PBE run on ClO4Rb [F-43m] finished: density = 2.23 g/cm³, energy above competing phases = 96 meV/atom, cohesive energy = 3.02 eV/atom [measured: ClO4Rb (Pnma): density = 3.01 g/cm³]
r²SCAN+rVV10 run on HgCrO4 [P21/c] finished: density = 6.37 g/cm³, energy above competing phases = -39 meV/atom, cohesive energy = 4.00 eV/atom [measured: density = 6.14 g/cm³]